Relaxed structures from a DFT study of an N vacancy near the interface of Si3N4 on the polar faces of GaN

They can include metastable forms and reference structures, such as a clean host or a free molecule. Learned potentials proposed many of the starting structures, and made any amorphous part.

A periodic cell (Ga75H21N145Si50, charge -3), relaxed in r2SCAN:
291
Lattice="11.4786 0 0 -0.4415 11.4701 0 -0.2932 -0.2245 23.9293" pbc="T T T"
H 7.256 10.391 0.035
N 10.197 1.274 0.471
N 0.062 6.66 0.514
N 9.201 4.449 0.686
N 6.146 4.994 0.75
N 7.032 1.994 0.797
N 3.086 5.799 0.846
N 2.207 8.896 0.812
N 10.578 9.668 0.778
N 4.391 11.131 0.828
N 1.73 0.469 0.872
N 3.877 2.735 0.86
N 0.788 3.601 0.853
N 8.328 7.387 0.9
N 5.297 8.101 0.882
N 7.475 10.439 1.025
Ga 8.775 2.531 1.264
Ga 1.814 7.063 1.336
Ga 10.165 7.869 1.332
Ga 9.281 11.008 1.331
Ga 0.439 1.709 1.38
Ga 5.728 3.188 1.424
Ga 10.971 4.914 1.421
Ga 4.777 6.286 1.409
Ga 0.877 10.213 1.379
Ga 6.594 0.309 1.491
Ga 3.424 0.913 1.472
Ga 2.611 4.113 1.469
Ga 7.86 5.594 1.452
Ga 7.031 8.653 1.545
Ga 3.954 9.371 1.486
N 0.38 1.766 3.349
N 8.818 2.532 3.275
N 10.986 4.857 3.339
N 1.714 7.113 3.327
N 10.125 7.87 3.295
N 9.252 10.963 3.306
N 6.568 0.224 3.431
N 3.503 0.968 3.419
N 5.678 3.281 3.376
N 2.593 4.025 3.407
N 7.889 5.576 3.37
N 4.834 6.337 3.376
N 7.023 8.636 3.45
N 3.934 9.385 3.406
N 0.839 10.143 3.357
Ga 1.705 0.469 3.99
Ga 10.113 1.262 3.999
Ga 7.041 2.024 3.982
Ga 3.922 2.756 4.035
Ga 0.822 3.535 4.003
Ga 9.229 4.294 3.984
Ga 6.121 5.052 4.022
Ga 3.04 5.832 3.98
Ga -0.031 6.627 4.005
Ga 8.372 7.36 4.01
Ga 2.144 8.88 4.014
Ga 10.556 9.666 3.976
Ga 7.489 10.446 4.016
Ga 5.252 8.104 4.051
Ga 4.372 11.175 4.063
N 7.019 2.004 5.945
N 9.226 4.29 5.936
N 3.034 5.82 5.944
N 10.544 9.659 5.937
N 1.702 0.471 5.962
N 10.105 1.238 5.96
N 3.915 2.758 5.983
N 0.823 3.526 5.957
N 6.125 5.048 5.962
N -0.052 6.598 5.953
N 8.355 7.358 5.952
N 5.241 8.109 5.986
N 2.145 8.887 5.964
N 7.469 10.424 5.965
N 4.357 11.172 6.005
Ga 6.574 0.221 6.604
Ga 3.457 0.978 6.625
Ga 0.391 1.744 6.627
Ga 8.777 2.506 6.593
Ga 5.684 3.259 6.599
Ga 2.587 4.038 6.603
Ga 10.991 4.805 6.589
Ga 7.896 5.568 6.564
Ga 4.793 6.315 6.598
Ga 1.721 7.099 6.59
Ga 10.115 7.889 6.597
Ga 7.017 8.636 6.578
Ga 3.906 9.383 6.61
Ga 0.823 10.165 6.622
Ga 9.231 10.924 6.613
N 8.758 2.502 8.546
N 10.993 4.8 8.544
N 7.878 5.574 8.503
N 4.786 6.299 8.546
N 1.716 7.095 8.535
N 10.108 7.91 8.548
N 6.997 8.632 8.523
N 6.549 0.2 8.566
N 3.448 0.977 8.585
N 0.39 1.735 8.603
N 5.666 3.246 8.551
N 2.579 4.026 8.564
N 3.893 9.364 8.551
N 0.822 10.159 8.598
N 9.218 10.914 8.575
Ga 9.205 4.306 9.12
Ga -0.057 6.609 9.136
Ga 8.336 7.362 9.121
Ga 5.234 8.091 9.14
Ga 10.088 1.231 9.199
Ga 6.99 1.983 9.192
Ga 3.898 2.759 9.222
Ga 0.832 3.52 9.241
Ga 6.126 5.027 9.154
Ga 3.011 5.808 9.197
Ga 2.134 8.865 9.219
Ga 7.447 10.402 9.188
Ga 4.32 11.148 9.175
Ga 1.707 0.453 9.292
Ga 10.549 9.683 9.288
N 9.187 4.335 11.045
N 8.335 7.374 11.039
N 10.055 1.236 11.141
N 6.132 4.988 11.103
N 2.995 5.799 11.146
N -0.073 6.632 11.059
N 5.235 8.046 11.077
N 4.267 11.092 11.117
N 6.979 1.953 11.163
N 3.893 2.762 11.186
N 0.821 3.526 11.241
N 2.141 8.824 11.174
N 7.426 10.387 11.156
N 1.721 0.435 11.299
N 10.553 9.738 11.327
Ga 10.948 4.861 11.639
Ga 6.474 0.141 11.716
Ga 8.76 2.557 11.686
Ga 7.861 5.616 11.7
Ga 4.787 6.25 11.698
Ga 10.079 7.901 11.733
Ga 6.986 8.585 11.701
Ga 5.669 3.227 11.785
Ga 1.661 7.048 11.808
Ga 3.92 9.279 11.754
Ga 3.499 0.971 11.851
Ga 0.337 1.713 11.857
Ga 2.589 4.052 11.923
Ga 9.121 10.99 11.88
Ga 0.926 10.097 12.008
H 0.162 1.566 13.396
N 6.067 -0.082 13.537
H 3.954 1.198 13.497
N 8.893 2.939 13.538
N 10.76 5.17 13.571
N 8.046 5.746 13.621
N 4.983 6.091 13.596
N 9.959 7.786 13.635
N 6.949 8.257 13.588
N 1.369 7.102 13.733
N 4.035 8.651 13.745
N 2.927 4.26 13.801
N 8.965 -0.014 13.946
N 5.559 3.154 13.853
N 1.593 9.786 13.932
H -0.049 4.508 13.993
H 6.527 3.38 14.104
Si 9.116 4.548 14.073
Si 8.354 7.383 14.134
H 4.231 9.592 14.122
Si -0.249 6.799 14.247
Si 5.46 7.594 14.193
Si 4.536 4.637 14.347
H 0.415 2.667 14.425
Si 5.471 1.277 14.497
Si 2.363 8.297 14.484
H 9.285 10.966 14.474
Si 6.906 11.162 14.633
Si 8.76 1.699 14.693
N 7.171 1.361 15.242
N 0.526 3.384 15.15
Si 0.895 10.576 15.197
Si 2.152 3.884 15.266
N 1.511 0.783 15.45
N 10.659 10.627 15.547
N 9.175 4.304 15.742
N 10.057 1.818 15.848
N 3.338 2.714 15.844
N 8.388 7.774 15.845
N 4.584 0.41 15.88
N 5.636 7.627 15.905
N 6.54 10.149 15.942
N -0.424 6.712 15.988
N 4.682 4.819 16.082
Si -0.139 0.78 16.186
Si 10.577 3.423 16.167
N 2.76 7.977 16.167
Si 2.983 1.149 16.262
H 9 5.08 16.365
N 1.944 5.218 16.404
Si 6.98 8.552 16.445
Si 9.75 7.496 16.835
N 1.235 9.962 16.83
Si 4.318 7.907 16.906
Si 5.175 10.835 16.901
Si 4.519 3.322 16.954
H 6.41 2.044 17.073
Si 0.488 5.708 17.142
Si 3.433 5.368 17.221
Si -0.42 10.165 17.176
N 4.167 9.548 17.521
N 11.07 4.15 17.609
Si 2.432 9.132 17.626
N 5.673 2.368 17.703
N 10.183 8.889 17.76
N -0.166 0.282 17.862
N 2.556 1.302 17.913
H 6.827 5.964 17.883
N 9.399 6.388 18.084
N 4.061 6.673 18.12
N 6.656 0.099 18.163
N 3.488 3.959 18.2
N 6.994 8.738 18.162
H 1.982 0.572 18.311
N 0.619 6.738 18.541
Si 7.954 5.929 18.829
Si 7.208 10.372 18.84
Si 2.699 2.664 18.939
Si 10.12 3.798 19.073
Si 5.762 1.296 19.165
N 9.801 2.11 19.189
Si 10.602 6.494 19.343
N 8.807 10.69 19.327
Si 10.517 0.482 19.431
N 8.407 4.37 19.388
N 2.011 8.869 19.357
Si 9.867 9.276 19.397
H 8.827 2.043 19.474
Si 4.276 6.256 19.849
Si 6.487 8.095 19.754
Si 1.602 7.272 19.932
N 3.968 2.155 20.002
N 1.409 3.001 20.038
N 10.988 4.96 20.05
N 4.967 -0.173 20.055
N -0.397 10.298 20.058
N 5.439 4.861 20.168
N 2.57 5.842 20.249
N 9.953 7.813 20.242
N 7.542 6.857 20.256
N 6.441 2.436 20.377
N 4.898 7.878 20.363
N 6.646 9.728 20.355
N 2.129 0.291 20.541
Si 7.14 4 20.459
Si 1.176 4.643 20.62
Si 4.927 3.316 20.75
Si 1.305 10.024 20.706
Si 3.753 0.643 20.841
Si 4.893 9.781 20.965
H 10.698 10.402 21.005
Si 1.149 1.565 21.141
N 11.033 0.949 21.279
Si 8.783 7.393 21.435
N 0.72 7.31 21.535
H 0.576 8.332 21.705
Si 7.417 10.131 21.909
N 8.456 0.328 22.131
N 7.377 4.294 22.185
N 0.806 4.828 22.32
N 9.577 6.036 22.33
N 8.37 8.791 22.274
N 4.52 3.599 22.394
H 7.633 0.82 22.494
N 4.089 0.904 22.5
Si 9.874 1.295 22.54
H 5.476 6.093 22.537
N 5.764 10.195 22.526
N 1.717 2.309 22.593
N 10.146 3.079 22.551
Si -0.135 6.24 22.631
Si 8.991 4.418 22.842
Si 5.791 4.707 22.933
Si 4.218 10.811 23.001
Si 3.446 2.382 23.081
Si 0.409 3.37 23.063
H 1.953 8.728 23.717
H 10.222 9.434 23.685
H 7.985 7.3 23.817
H 5.033 7.929 23.791

A periodic cell (Ga75H21N145Si50, charge -2, net moment 1 μB), relaxed in r2SCAN:
291
Lattice="11.4786 0 0 -0.4415 11.4701 0 -0.2932 -0.2245 23.9293" pbc="T T T"
H 7.259 10.389 0.066
N 10.392 1.125 0.305
N 6.418 1.682 0.257
N 0.065 6.639 0.532
N 9.211 4.403 0.687
N 3.75 2.743 0.834
N 0.767 3.586 0.828
N 6.159 4.935 0.773
N 2.237 8.883 0.808
N 10.609 9.616 0.804
N 1.785 0.428 0.912
N 3.09 5.797 0.87
N 8.335 7.339 0.946
N 5.322 8.085 0.878
N 7.518 10.407 1.044
N 4.464 11.177 0.97
Ga 0.486 1.677 1.323
Ga 8.751 2.351 1.342
Ga 5.642 3.096 1.297
Ga 1.823 7.065 1.328
Ga 10.171 7.834 1.345
Ga 9.326 11.006 1.289
Ga 10.953 4.877 1.417
Ga 4.792 6.267 1.402
Ga 3.999 9.414 1.417
Ga 0.906 10.184 1.388
Ga 3.459 0.898 1.503
Ga 2.566 4.119 1.463
Ga 7.881 5.526 1.468
Ga 6.833 0.406 1.636
Ga 7.051 8.63 1.552
N 0.4 1.756 3.335
N 5.716 3.234 3.301
N 11.014 4.862 3.35
N 1.738 7.117 3.338
N 10.145 7.86 3.319
N 9.293 10.96 3.311
N 2.605 4.024 3.416
N 7.917 5.567 3.397
N 4.86 6.325 3.38
N 3.967 9.383 3.386
N 0.867 10.132 3.376
N 6.64 0.252 3.526
N 3.522 0.971 3.459
N 8.871 2.573 3.506
N 7.049 8.639 3.468
Ga 1.723 0.468 3.977
Ga 10.148 1.258 4.032
Ga 7.095 2.058 4.05
Ga 3.951 2.757 4.016
Ga 0.834 3.521 3.995
Ga 9.272 4.324 4.05
Ga 6.143 5.021 3.986
Ga 3.06 5.828 3.964
Ga -0.001 6.626 4.008
Ga 8.387 7.351 4.013
Ga 5.271 8.103 4.038
Ga 2.188 8.883 4.003
Ga 10.584 9.659 3.974
Ga 7.546 10.438 4.036
Ga 4.407 11.172 4.037
N 6.143 5.037 5.947
N 3.05 5.821 5.942
N 10.566 9.654 5.947
N 1.722 0.469 5.969
N 10.141 1.224 6.01
N 7.032 2.015 6.007
N 3.939 2.766 5.979
N 0.837 3.523 5.965
N 9.256 4.325 6.008
N -0.027 6.601 5.967
N 8.372 7.36 5.965
N 5.261 8.106 5.985
N 2.171 8.89 5.967
N 7.501 10.422 5.99
N 4.385 11.168 6.002
Ga 6.595 0.219 6.606
Ga 3.484 0.977 6.603
Ga 0.42 1.741 6.639
Ga 8.811 2.516 6.592
Ga 5.696 3.266 6.617
Ga 2.606 4.038 6.59
Ga 11.024 4.813 6.612
Ga 7.902 5.576 6.576
Ga 4.814 6.31 6.581
Ga 1.747 7.105 6.587
Ga 10.134 7.887 6.601
Ga 7.034 8.636 6.579
Ga 3.931 9.384 6.603
Ga 0.846 10.162 6.614
Ga 9.261 10.916 6.635
N 7.886 5.578 8.516
N 4.802 6.295 8.538
N 1.733 7.098 8.535
N 7.01 8.633 8.527
N 3.909 9.363 8.549
N 6.567 0.197 8.573
N 3.466 0.974 8.572
N 0.412 1.734 8.617
N 8.781 2.503 8.557
N 5.68 3.249 8.565
N 2.594 4.026 8.558
N 11.017 4.801 8.565
N 10.125 7.91 8.558
N 0.835 10.154 8.596
N 9.235 10.909 8.596
Ga 9.219 4.31 9.125
Ga -0.037 6.611 9.145
Ga 8.348 7.363 9.126
Ga 5.246 8.087 9.135
Ga 10.105 1.231 9.203
Ga 7.01 1.984 9.189
Ga 3.909 2.755 9.217
Ga 0.852 3.521 9.249
Ga 6.137 5.028 9.165
Ga 3.027 5.807 9.192
Ga 2.152 8.866 9.22
Ga 7.459 10.4 9.196
Ga 4.335 11.147 9.172
Ga 1.73 0.446 9.283
Ga 10.566 9.682 9.295
N 8.343 7.379 11.04
N 10.065 1.237 11.144
N 9.196 4.34 11.051
N 6.138 4.985 11.113
N 3.001 5.801 11.139
N -0.065 6.637 11.064
N 5.241 8.044 11.071
N 4.278 11.092 11.11
N 6.991 1.956 11.16
N 3.896 2.756 11.172
N 0.825 3.524 11.244
N 2.146 8.831 11.178
N 7.43 10.388 11.164
N 1.725 0.426 11.269
N 10.559 9.741 11.33
Ga 6.477 0.149 11.721
Ga 8.772 2.561 11.691
Ga 10.956 4.866 11.654
Ga 7.869 5.623 11.713
Ga 4.792 6.25 11.704
Ga 10.085 7.899 11.744
Ga 6.989 8.582 11.707
Ga 5.668 3.215 11.779
Ga 1.669 7.05 11.816
Ga 3.931 9.28 11.754
Ga 3.495 0.963 11.861
Ga 0.354 1.705 11.854
Ga 2.597 4.05 11.918
Ga 9.124 10.995 11.882
Ga 0.932 10.101 12.02
H 3.78 1.117 13.446
H 0.21 1.492 13.387
N 6.08 -0.04 13.547
N 8.918 2.936 13.541
N 10.766 5.186 13.58
N 8.054 5.761 13.628
N 4.983 6.088 13.596
N 9.961 7.807 13.636
N 6.95 8.263 13.588
N 1.368 7.121 13.73
N 4.035 8.667 13.734
N 2.923 4.253 13.788
N 8.996 -0.031 13.933
N 5.557 3.118 13.857
H -0.046 4.52 14.007
N 1.552 9.809 13.951
H 6.524 3.366 14.097
Si 9.121 4.557 14.077
H 4.239 9.6 14.127
Si 8.361 7.405 14.156
Si 5.464 7.595 14.201
Si 4.526 4.631 14.345
Si -0.25 6.821 14.264
H 0.404 2.625 14.436
Si 2.357 8.322 14.479
H 9.303 10.952 14.49
Si 5.558 1.295 14.568
Si 6.93 11.139 14.631
Si 8.8 1.692 14.698
N 0.511 3.372 15.127
Si 0.864 10.578 15.248
N 7.222 1.349 15.268
Si 2.138 3.869 15.252
N 1.489 0.785 15.507
N 10.639 10.62 15.646
N 9.162 4.299 15.739
N 3.335 2.705 15.831
N 4.623 0.433 15.901
N 10.062 1.81 15.883
N 5.647 7.624 15.907
N 8.407 7.823 15.858
N 6.551 10.138 15.936
N -0.436 6.75 15.999
N 4.669 4.805 16.064
N 2.765 8.015 16.148
Si 10.576 3.429 16.161
Si -0.146 0.773 16.271
Si 2.987 1.149 16.287
H 9 5.077 16.366
N 1.901 5.213 16.372
Si 6.984 8.55 16.484
Si 9.753 7.543 16.884
Si 4.325 7.888 16.91
N 1.244 9.993 16.877
Si 5.222 10.829 16.929
H 6.416 2.06 17.015
Si 4.511 3.318 16.963
Si 0.451 5.712 17.144
Si 3.394 5.357 17.176
Si -0.408 10.166 17.285
N 4.193 9.548 17.524
N 11.028 4.175 17.597
Si 2.454 9.122 17.606
N 5.711 2.381 17.686
N 2.599 1.325 17.939
H 6.76 6.031 17.868
N 10.221 8.887 17.881
N -0.207 0.287 17.969
N 9.35 6.402 18.078
N 3.995 6.644 18.07
N 6.805 0.09 18.163
N 3.466 3.964 18.171
N 6.982 8.715 18.197
H 2.135 0.557 18.403
H 8.696 2.113 18.591
N 0.555 6.702 18.562
Si 7.882 5.989 18.818
Si 2.633 2.717 18.945
Si 7.261 10.301 18.91
Si 10.009 3.853 19.045
Si 5.948 1.319 19.119
N 9.586 2.171 19.079
N 8.31 4.406 19.325
N 2.049 8.776 19.285
Si 10.302 0.644 19.393
Si 10.527 6.482 19.365
N 8.872 10.639 19.461
Si 10.008 9.266 19.576
Si 4.246 6.154 19.8
Si 6.34 8.045 19.814
N 4.98 0.105 19.94
N 1.213 2.996 19.91
Si 1.591 7.216 19.907
N 5.404 4.804 20.146
N 10.873 4.944 20.065
N 3.683 2.341 20.218
N 2.5 5.763 20.224
N 7.473 6.844 20.276
N 4.826 7.648 20.333
N 9.857 7.75 20.291
N 6.391 2.447 20.377
Si 7.076 4.032 20.436
N 6.503 9.719 20.372
N -0.131 9.921 20.381
N 2.112 0.269 20.484
Si 1.077 4.618 20.585
Si 1.637 9.966 20.619
Si 3.706 0.738 20.821
Si 4.872 3.312 20.79
Si 4.745 10.081 20.912
Si 1.097 1.565 21.003
H -0.471 10.688 20.968
N 10.967 0.93 21.063
N 0.665 7.333 21.508
Si 8.669 7.374 21.468
H 0.141 8.206 21.458
Si 7.284 10.157 21.918
N 8.437 0.315 22.09
N 7.357 4.277 22.175
H 7.638 0.9 22.348
N 0.752 4.821 22.303
N 8.188 8.771 22.302
N 4.509 3.609 22.446
N 9.529 6.029 22.369
N 3.956 0.908 22.497
Si 9.883 1.23 22.483
N 1.61 2.287 22.503
N 10.12 3.027 22.507
N 5.624 10.511 22.477
H 5.488 6.089 22.57
Si -0.177 6.231 22.632
Si 8.967 4.377 22.843
Si 5.79 4.696 22.949
Si 3.332 2.416 23.037
Si 0.343 3.351 23.029
Si 5.202 0.202 23.415
H 1.961 8.704 23.713
H 10.264 9.4 23.711
H 5.076 7.894 23.786
H 7.991 7.245 23.863

A periodic cell (Ga75H21N145Si50, charge -1), relaxed in r2SCAN:
291
Lattice="11.4786 0 0 -0.4415 11.4701 0 -0.2932 -0.2245 23.9293" pbc="T T T"
H 7.236 10.448 0.171
N 10.224 1.256 0.464
N 0.068 6.636 0.532
N 9.22 4.409 0.69
N 7.052 1.971 0.841
N 3.886 2.692 0.837
N 0.817 3.583 0.839
N 6.162 4.968 0.764
N 2.234 8.869 0.809
N 10.608 9.641 0.798
N 4.41 11.105 0.778
N 1.74 0.445 0.875
N 3.108 5.779 0.861
N 8.352 7.352 0.93
N 5.338 8.083 0.899
N 7.56 10.405 1.184
Ga 8.799 2.5 1.261
Ga 1.832 7.042 1.333
Ga 10.179 7.852 1.347
Ga 3.451 0.867 1.439
Ga 0.459 1.694 1.369
Ga 5.736 3.16 1.421
Ga 10.992 4.884 1.412
Ga 4.801 6.272 1.41
Ga 0.906 10.186 1.377
Ga 9.331 10.993 1.368
Ga 6.627 0.262 1.487
Ga 2.639 4.083 1.456
Ga 7.88 5.559 1.457
Ga 3.987 9.362 1.461
Ga 7.072 8.632 1.578
N 0.403 1.755 3.35
N 8.843 2.51 3.29
N 11.005 4.84 3.337
N 1.732 7.095 3.333
N 10.144 7.853 3.315
N 6.578 0.209 3.45
N 3.522 0.946 3.405
N 5.69 3.265 3.381
N 2.613 4.006 3.403
N 7.91 5.551 3.381
N 4.852 6.322 3.383
N 3.956 9.369 3.396
N 0.864 10.124 3.362
N 9.302 10.954 3.357
N 7.044 8.604 3.492
Ga 1.727 0.454 3.975
Ga 10.144 1.253 4.016
Ga 7.055 2.006 3.97
Ga 3.937 2.732 4.025
Ga 0.844 3.52 3.995
Ga 9.248 4.273 3.983
Ga 6.135 5.035 4.019
Ga 3.06 5.813 3.969
Ga -0.011 6.61 4.007
Ga 8.391 7.334 4.023
Ga 2.171 8.865 4.007
Ga 10.587 9.648 3.991
Ga 7.513 10.432 3.997
Ga 5.268 8.089 4.053
Ga 4.388 11.158 4.059
N 7.034 1.996 5.945
N 9.24 4.281 5.938
N 3.045 5.81 5.94
N 1.714 0.461 5.959
N 10.122 1.234 5.98
N 3.925 2.746 5.979
N 0.835 3.517 5.954
N 6.138 5.037 5.964
N -0.039 6.586 5.959
N 8.372 7.344 5.966
N 5.25 8.099 5.992
N 2.158 8.877 5.963
N 10.562 9.646 5.951
N 7.486 10.417 5.964
N 4.367 11.16 6.006
Ga 6.588 0.21 6.593
Ga 3.47 0.967 6.618
Ga 0.409 1.737 6.626
Ga 8.788 2.499 6.594
Ga 5.695 3.248 6.591
Ga 2.601 4.029 6.594
Ga 11.004 4.794 6.588
Ga 7.906 5.556 6.565
Ga 4.805 6.305 6.594
Ga 1.736 7.09 6.587
Ga 10.129 7.879 6.605
Ga 7.029 8.63 6.57
Ga 3.918 9.373 6.61
Ga 0.839 10.154 6.619
Ga 9.244 10.913 6.611
N 8.768 2.5 8.546
N 5.675 3.24 8.544
N 11 4.794 8.542
N 7.886 5.568 8.502
N 4.795 6.291 8.543
N 1.724 7.092 8.531
N 7.005 8.63 8.518
N 3.9 9.359 8.55
N 6.558 0.196 8.559
N 3.455 0.97 8.576
N 0.401 1.731 8.601
N 2.586 4.023 8.555
N 10.117 7.907 8.555
N 0.828 10.152 8.593
N 9.226 10.91 8.575
Ga 9.211 4.304 9.126
Ga -0.048 6.604 9.139
Ga 8.34 7.358 9.119
Ga 5.241 8.085 9.135
Ga 10.095 1.228 9.196
Ga 6.998 1.979 9.187
Ga 3.904 2.754 9.212
Ga 0.84 3.518 9.238
Ga 6.133 5.02 9.155
Ga 3.019 5.805 9.194
Ga 2.142 8.861 9.221
Ga 7.452 10.399 9.186
Ga 4.328 11.143 9.171
Ga 1.717 0.445 9.283
Ga 10.555 9.682 9.287
N 9.188 4.342 11.047
N 8.333 7.38 11.034
N 10.056 1.241 11.136
N 6.132 4.987 11.105
N 2.996 5.805 11.138
N -0.073 6.637 11.057
N 5.235 8.049 11.07
N 4.271 11.094 11.107
N 6.983 1.958 11.156
N 3.889 2.759 11.167
N 0.818 3.529 11.233
N 2.138 8.832 11.175
N 7.423 10.393 11.155
N 1.714 0.429 11.266
N 10.547 9.743 11.32
Ga 6.469 0.151 11.719
Ga 8.763 2.564 11.69
Ga 10.948 4.868 11.65
Ga 7.86 5.625 11.711
Ga 4.788 6.256 11.701
Ga 10.075 7.901 11.738
Ga 6.984 8.588 11.702
Ga 3.922 9.283 11.749
Ga 0.344 1.712 11.849
Ga 5.661 3.219 11.776
Ga 1.661 7.051 11.812
Ga 3.487 0.966 11.856
Ga 2.592 4.054 11.913
Ga 9.115 10.999 11.875
Ga 0.921 10.103 12.012
H 3.772 1.127 13.44
H 0.196 1.519 13.383
N 6.075 -0.03 13.546
N 8.904 2.949 13.54
N 10.755 5.195 13.574
N 8.044 5.774 13.627
N 4.985 6.106 13.596
N 9.952 7.817 13.635
N 6.946 8.285 13.589
N 1.361 7.123 13.727
N 4.026 8.678 13.735
N 2.92 4.275 13.783
N 8.987 -0.017 13.931
N 5.55 3.132 13.857
N 1.538 9.81 13.944
H -0.056 4.531 14.002
H 6.519 3.377 14.093
Si 9.111 4.569 14.075
H 4.224 9.615 14.122
Si 8.352 7.417 14.155
Si 5.461 7.614 14.2
Si 4.524 4.65 14.342
Si -0.259 6.829 14.256
H 0.408 2.651 14.434
Si 2.347 8.327 14.474
H 9.295 10.967 14.486
Si 5.554 1.309 14.561
Si 6.925 11.155 14.631
Si 8.79 1.707 14.697
N 0.511 3.395 15.128
Si 2.135 3.897 15.247
Si 0.845 10.584 15.236
N 7.213 1.363 15.27
N 1.473 0.792 15.484
N 10.62 10.634 15.641
N 9.163 4.316 15.739
N 3.319 2.726 15.827
N 4.606 0.446 15.885
N 10.056 1.828 15.878
N 5.647 7.651 15.912
N 8.396 7.835 15.864
N -0.44 6.758 15.997
N 6.55 10.168 15.953
N 4.668 4.827 16.067
N 2.756 8.016 16.148
Si 10.573 3.444 16.158
Si -0.156 0.786 16.262
Si 2.969 1.163 16.258
H 8.998 5.094 16.365
N 1.916 5.239 16.377
Si 6.984 8.581 16.491
Si 4.495 3.336 16.949
Si 9.746 7.546 16.876
Si 4.315 7.922 16.896
N 1.222 9.995 16.864
Si 5.199 10.852 16.919
H 6.395 2.062 17.06
Si 0.462 5.728 17.133
Si 3.408 5.385 17.189
Si -0.427 10.178 17.276
N 4.176 9.566 17.512
N 11.041 4.182 17.598
Si 2.432 9.141 17.607
N 5.655 2.374 17.692
N 2.553 1.332 17.906
H 6.756 6.043 17.883
N 10.196 8.899 17.87
N -0.215 0.298 17.964
N 9.346 6.395 18.07
N 4.032 6.68 18.09
N 6.724 0.114 18.194
N 3.465 3.987 18.178
N 6.988 8.771 18.22
H 2.065 0.574 18.363
N 0.567 6.717 18.555
H 8.675 2.12 18.729
Si 7.885 5.984 18.825
Si 2.66 2.706 18.918
Si 7.226 10.375 18.944
Si 10.033 3.857 19.042
Si 5.777 1.299 19.139
N 9.614 2.183 19.11
N 8.329 4.413 19.346
Si 10.541 6.472 19.344
N 2.05 8.821 19.3
Si 10.325 0.647 19.41
N 8.847 10.673 19.461
Si 9.958 9.27 19.554
Si 4.23 6.247 19.814
Si 6.44 8.115 19.802
N 4.872 -0.132 19.924
Si 1.57 7.27 19.907
N 3.865 2.227 20.045
N 1.334 3.032 19.976
N 10.91 4.942 20.063
N 5.396 4.875 20.169
N 2.526 5.849 20.247
N 7.463 6.857 20.292
N 9.865 7.735 20.254
N 4.821 7.889 20.305
N 6.383 2.442 20.359
Si 7.109 3.993 20.447
N -0.219 9.973 20.355
N 2.087 0.298 20.48
N 6.525 9.757 20.451
Si 1.121 4.655 20.595
Si 4.885 3.335 20.75
Si 1.51 9.976 20.735
Si 3.699 0.685 20.787
Si 4.67 9.758 20.77
Si 1.132 1.587 21.04
H -0.577 10.692 20.99
N 10.995 0.975 21.111
N 0.637 7.335 21.504
Si 8.724 7.366 21.464
H 0.095 8.197 21.473
Si 7.416 10.151 21.974
N 8.512 0.366 22.064
N 7.377 4.262 22.18
N 0.801 4.836 22.31
N 8.345 8.774 22.291
N 4.083 0.842 22.447
N 4.527 3.571 22.413
N 9.553 6.016 22.363
H 7.712 0.797 22.538
Si 9.885 1.302 22.483
N 1.702 2.282 22.535
N 10.176 3.062 22.54
H 5.482 6.066 22.555
Si -0.159 6.229 22.634
Si 8.992 4.389 22.84
Si 5.797 4.677 22.945
N 6.074 10.459 22.923
Si 4.492 10.877 22.95
Si 0.432 3.363 23.046
Si 3.449 2.331 23.051
H 1.959 8.698 23.711
H 10.223 9.414 23.706
H 8.004 7.281 23.85
H 5.103 7.906 23.809
